{"formula": "ordered Hf0.5Zr0.5Cr2", "sg": "F-43m, #216", "xc": "DFT-r2SCAN", "DOS within ~0.4 eV of EF [states/eV per atom]": 0.720}
{"formula": "RhSn2", "sg": "I4/mcm, #140", "xc": "DFT (LDA)", "DOS within ~0.4 eV of EF [states/eV per atom]": 0.395}
{"formula": "TiNiSi-type MnCoGe(010) surface", "case": "5.6 Å film", "xc": "PBEsol+DMFT", "largest persistent d-electron local moment in the paramagnet [Bohr magnetons]": 3.689, "maximum short-time (τ = 0) d-shell moment [Bohr magnetons]": 3.809}
{"formula": "Mg9Si5", "sg": "P6_3/m, #176", "case": "substitutional lead on the magnesium site (4-fold site), 1 in 18", "xc": "DFT-PBEsol", "energy of substitution [eV]": 1.30}